Computed values

Task: estimate the r²SCAN+rVV10 result for RuOs2Te6 (Pbca).
Answer: cell volume per atom 22.0 A^3/atom

Q: What does r²SCAN+rVV10 give for SrAu2BiSb (P21/m)?
A: The cell volume per atom is 26.3 A^3/atom.